{"formula": "Lu2N", "sg": "R-3m", "xc": "rVV10", "bulk modulus K [GPa]": 94}
{"formula": "MgBeGe2P4", "sg": "I-4, No. 82", "case": "on the lattice of MgBeSn2P4", "xc": "PBEsol", "theoretical band-gap energy [eV]": 0.82}
{"formula": "C3Si5", "sg": "I-42m, No. 121", "xc": "HSE06", "highest Γ-point phonon frequency of the simulation cell [1/cm]": 755.1}
{"formula": "YCuSe2", "sg": "R-3m", "xc": "PET-MAD-S 1.6 (machine-learned potential)", "lowest optical phonon frequency at Γ (imaginary shown as negative) [1/cm]": 59.82}
{"formula": "Bi4TeSO12", "sg": "C222, No. 21", "xc": "r2SCAN+D3(BJ)-ATM", "remark": "doubtful: the cell and its end members may not have kept one structure", "excess enthalpy over a mechanical mixture of Ccce Bi2TeO6 and Ccce Bi2SO6 [meV/atom]": 25.44}
{"formula": "SrAu", "sg": "R-3m, No. 166", "xc": "HSE06", "bulk modulus K [GPa]": 24}
{"formula": "Nb2IrCo5", "sg": "Amm2, No. 38", "xc": "r2SCAN", "λe-ph": 0.227, "electron MFP at 300 K [nm]": 9.183}
{"formula": "chalcopyrite CdSnSb2", "xc": "LDA", "average volume per atom [Å³/atom]": 33.2}
{"formula": "YPd2AlGa2", "sg": "P-3m1, No. 164", "xc": "HSE06", "theoretical band-gap energy [eV]": 0.00}
{"formula": "TiNiCuAl", "sg": "F-43m, No. 216", "case": "-1% biaxial strain in the (001) plane", "xc": "optB86b-vdW", "electronic density of states near the Fermi level (within about 0.2 eV) [states/eV per atom]": 0.516, "⟨vF⟩ [10⁵ m/s]": 3.093, "strain energy per atom [meV/atom]": 1.262, "average of the two in-plane principal stresses (tension taken as positive) [GPa]": -1.444}
{"formula": "CuHg2InSe4", "sg": "Cm", "xc": "PBEsol", "GH [GPa]": 17.01, "Hill-averaged Young's modulus [GPa]": 46.10, "Poisson's ratio (Hill)": 0.355, "speed of sound (longitudinal, polycrystalline) [km s⁻¹]": 3.274, "isotropic aggregate VS [km s⁻¹]": 1.551, "θD from the mean sound velocity [K]": 174.7}
{"formula": "ordered Sc0.5In0.5N", "sg": "P4/nmm, No. 129", "xc": "PBEsol", "lowest optical phonon frequency at Γ (imaginary shown as negative) [1/cm]": 114.5, "orientation-averaged phonon thermal conductivity at 300 K [W/m-K]": 13.01, "κL (⊥ c, 300 K) [W/m-K]": 14.66, "κph ∥ c at 300 K [W/m-K]": 9.713, "isotropic average of the lattice thermal conductivity tensor at 300 K in the absence of isotopic disorder [W/m-K]": 13.03}
{"formula": "Si4C3Ge", "sg": "I-42m, No. 121", "xc": "LDA", "remark": "doubtful: the gap is so narrow that the bands may be crossed or inverted", "theoretical band-gap energy [eV]": 0.14}
{"formula": "PbSi3Ge4", "sg": "R3m, No. 160", "case": "-2.25% biaxial strain in the (0001) plane", "xc": "v2-sregTM", "theoretical band-gap energy [eV]": 0.00}
{"formula": "Ba2SrLa3Ca6", "sg": "I4mm, No. 107", "case": "-1.5% biaxial strain in the (110) plane", "xc": "CHGNet 0.3.0 (machine-learned potential)", "lowest optical phonon frequency at Γ (imaginary shown as negative) [1/cm]": 34.54}
{"formula": "Mg2Zr2Al", "sg": "I4/mmm", "xc": "r2SCAN", "remark": "without LO-TO splitting", "highest phonon wavenumber at q = 0 (without LO–TO splitting) [1/cm]": 315}